When the aqueous cleavage of the Si-O bond of Si(OSiH3)(OH)2-OSiH3 (a cluster model of SiO2) by water (helped by F⁻) (3 further explicit waters, etchant at 1 mol/L, an alternative to the lowest path found, associative path) is calculated with LC-ωPBE-D3(BJ)/SMD//B3LYP-D4 (remark: this method missed its lab check), the maximum Gibbs energy rise from the reactants or any minimum to a later transition state at 25 °C is 75.5 kJ mol⁻¹.
When gaseous Hf(OSi(NH2)3)Cl3 is calculated with ωB97X-D3(BJ), the dipole moment is 6.95 D.
We ran r²SCAN ΔSCF on r²SCAN+rVV10 geometries on a surface Ga atom (bonded to 4 O; 1.7 Å below the adsorbate-free surface's top heavy atom; one of 2 alike) beside the adsorbed product of the step O-H* + O-Mg(C5H5)* → (O)2Mg* + CpH (earlier: MgCp2 binds at O-H and loses Cp as CpH) on amorphous InGaZnO4 with 6.9 OH groups/nm² (surface concentration Γ = 0.86 nm⁻²) (remark: its lab check passed, but had no case like this; one small patch, and a learned potential made the glass; the surface is metastable, as it has a lower form; the product may have lower forms) and found that its Ga 2p3/2 binding energy shift relative to the substrate peak is -0.13 eV, its initial-state component of the Ga 2p3/2 binding energy shift with respect to the substrate line is -0.40 eV and its final-state (screening) contribution to the Ga 2p3/2 binding energy shift from the substrate line is 0.27 eV.
We ran r²SCAN on interstitial Au in monoclinic HfO2 (space group P21/c) (net spin 0 μB at charge +3 and 1 μB at charge +2) (remark: one charge is never the lowest (negative U); such values missed their lab check) and found that its Franck–Condon relaxation energy in charge state +3 after a vertical transition from charge state +2 is 1.15 eV, its electron–phonon coupling strength (Huang–Rhys factor) in charge state +3, from the geometry of charge state +2 is 23, its effective phonon energy at charge +3, +3/+2 configuration coordinate is 43 meV, its Franck–Condon relaxation energy in charge state +2 after a vertical transition from charge state +3 is 1.29 eV, its electron–phonon coupling strength (Huang–Rhys factor) in charge state +2, from the geometry of charge state +3 is 29 and its effective phonon energy at charge +2, +3/+2 configuration coordinate is 40 meV.
When TiHI3 adsorbed on Al-terminated Al3Ti(110) is calculated with rev-vdW-DF2, the shortest bond from adsorbate Ti to surface Ti is 2.75 Å, the d_min(Ti–Al), adsorbate Ti to surface Al is 2.81 Å, the d_min(H–Al), adsorbate H to surface Al is 1.73 Å, the d_min(I–Al), adsorbate I to surface Al is 2.73 Å, the intra-adsorbate Ti–H bond length is 1.84 Å and the d_max(Ti-I) within the adsorbate is 2.87 Å.
When the initial uptake of (2,4-dimethylpentadienyl)(ethylcyclopentadienyl)ruthenium after the inhibitor 3-hexyne (100 Pa; a layer with a one-molecule gap in each cell wherever it stays) on bare Ru(0001) vs. a-SiO2 (4.1 OH/nm²) (precursor supplied at 10 Pa) is calculated with transition-state theory on r²SCAN+rVV10 (no better than guessing on published processes) (remark: this method missed its lab check on sticking probabilities; first steps on ideal surfaces, not a film's selectivity; one patch of a glass that a learned potential made; the slab has a lower form; this approach missed its lab check on selectivity; uptake on Ru(0001) is rough; uptake on SiO2 is rough), the lg of the substrate-to-substrate uptake rate ratio, Ru(0001) divided by SiO2, T = 250 °C is -2.3 and the lg of the substrate-to-substrate uptake rate ratio, Ru(0001) divided by SiO2, T = 350 °C is -2.9.
We ran RPBE on rev-vdW-DF2 geometries on one Li atom on free-standing pristine monolayer 1H-TaS2 (remark: not checked against measurements) and found that its E_b for penetration through the sheet, from the landing site is 4.41 eV.
We ran ωB97M-V without VV10//ωB97X-D3(BJ) on gaseous AsO2 (name: arsenic dioxide) (remark: not checked against measurements) and found that its electronic contribution to the mean static polarizability is 5.41 Å3.
We ran RPBE on the zirconium silicide Zr2Si (space group I4/mcm) (remark: not checked against measurements) and found that its λ is 0.245, its transport electron-phonon coupling constant λ_tr along a is 0.250, its λ_tr,c is 0.275 and its logarithmic average phonon frequency ω_log is 20.1 meV.
When near-surface O diffusion into the Si-terminated TaSi2(10-12) slab (weakest-bound atom of a 4.9 atoms/nm² O adlayer (5 per supercell), from its preferred adsorption site to its preferred subsurface site in the top 2.15 Å, others still adsorbed) is calculated with BEEF-vdW + harmonic transition-state theory on rescaled rev-vdW-DF2 geometries and vibrations (remark: not checked against measurements; the saddle leads to a state with a displaced host atom), the log10 of the rate coefficient in 1/s at 200 °C is -3.7, the log10 of the rate coefficient in 1/s at 300 °C is -0.8 and the log10 of the rate coefficient in 1/s at 400 °C is 1.3.
We ran HSE06 on r²SCAN geometries on an In atom (neighbours O at 2.12, 2.15, 2.15 and 2.26 Å; H at 1.79 Å; nearest metal Ga at 3.08 Å; 1.79 Å from the defect) at an O vacancy holding one H (charge +1; as H on metal; the missing O was bonded to 4 In; nearest metals In at 2.0 Å, In at 2.3 Å, In at 2.6 Å, In at 2.6 Å and In at 3.5 Å) in amorphous oxide with a metal composition of In:Ga:Zn = 4:1:1 (remark: such values missed their lab check, which had only other elements; a learned potential made the glass) and found that its ¹¹⁵In NMR quadrupolar coupling parameter C_Q is 404 MHz and its EFG tensor asymmetry is 0.67.
We ran r²SCAN on HSE06 geometries on interstitial H next to interstitial O in diamond cubic Si (space group Fd-3m) (charge 0, spin 1/2, about Cs symmetry, nucleus: Si with 4 Si at 2.35 to 2.36 Å, 5.68 Å from the atom with the most spin, mean of 2 alike) (remark: this charge is never the stable one; probably depends on the cell's size; the isotropic part lacks core polarization) and found that its ²⁹Si isotropic hyperfine coupling constant is -34.2 MHz and its b(²⁹Si) (A∥ = a + 2b) is -1.40 MHz.